tetragonal MnNi₁₅Al₄ (space group P4/mmm, #123) | r2SCAN | electronic DOS at the Fermi energy 0.52 per eV per atom
monoclinic Au₂Sb (space group C2/m, #12) | r2SCAN | electronic DOS at the Fermi energy 0.36 per eV per atom
cubic HfNiIrSn (space group F-43m, #216) | r2SCAN | electronic DOS at the Fermi energy 0.62 per eV per atom
tetragonal HoCr₂Si₂ (space group I4/mmm, #139) | r2SCAN | electronic DOS at the Fermi energy 0.42 per eV per atom
CaSnSe2 (space group P4/mmm) | r2SCAN+rVV10 | electronic DOS at the Fermi energy 0.002 per eV per atom
orthorhombic Sr₄Pt₃Si (space group Pmm2, #25) | r2SCAN | electronic DOS at the Fermi energy 0.39 per eV per atom
tetragonal LaTaRu (space group P4/nmm, #129) | r2SCAN | electronic DOS at the Fermi energy 1.14 per eV per atom
cubic Rh₂AuSn (space group Fm-3m, #225) | r2SCAN | electronic DOS at the Fermi energy 0.31 per eV per atom
cubic perovskite lead manganite | r2SCAN+U | electronic DOS at the Fermi energy 0.33 per eV per atom
hexagonal Sc₃Ni₂Zn₃ (space group P-62m, #189) | r2SCAN | electronic DOS at the Fermi energy 0.64 per eV per atom
hexagonal CaAu₄Zn₆ (space group P-6m2, #187) | r2SCAN | electronic DOS at the Fermi energy 0.34 per eV per atom
tetragonal Ti₅NbFe₄ (space group P4/mmm, #123) | r2SCAN | electronic DOS at the Fermi energy 0.35 per eV per atom
Ti2Al (space group Cmcm) | r2SCAN | electronic DOS at the Fermi energy 0.59 per eV per atom
orthorhombic Ni₅RhGa₂ (space group Pbam, #55) | r2SCAN | electronic DOS at the Fermi energy 0.59 per eV per atom
orthorhombic YIrIn₂ (space group Cmcm, #63) | r2SCAN | electronic DOS at the Fermi energy 0.56 per eV per atom
La2ScMg5 (space group I4/mmm) | r2SCAN | electronic DOS at the Fermi energy 0.85 per eV per atom
tetragonal NiIrSb (space group P4/nmm, #129) | r2SCAN | electronic DOS at the Fermi energy 0.12 per eV per atom
PuNi3-type NdIr₃ | r2SCAN | electronic DOS at the Fermi energy 0.84 per eV per atom
hexagonal Y₈RhGa₃ (space group P6₃mc, #186) | r2SCAN | electronic DOS at the Fermi energy 0.086 per eV per atom
Ti4Mo2In3C3 (space group C2/c) | r2SCAN | electronic DOS at the Fermi energy 0.40 per eV per atom
YbAgGe (space group P-62m) | r2SCAN | electronic DOS at the Fermi energy 1.73 per eV per atom
rhombohedral ErNb₆Sn₅ (space group R-3m, #166) | r2SCAN | electronic DOS at the Fermi energy 0.39 per eV per atom
rhombohedral Cu₃Rh₃S₈ (space group R-3m, #166) | r2SCAN | electronic DOS at the Fermi energy 0.88 per eV per atom
tetragonal Ti₄Rh₅Ga (space group P4/mmm, #123) | r2SCAN | electronic DOS at the Fermi energy 0.98 per eV per atom